[r2SCAN] Ti3Rh5 (201) surface (Pbam), TiRh termination above Rh: specific surface energy = 2.26 J m-2
[r2SCAN] TiSn2O4 (110) surface (P42/mbc), Sn termination above O: specific surface energy = 0.29 J m-2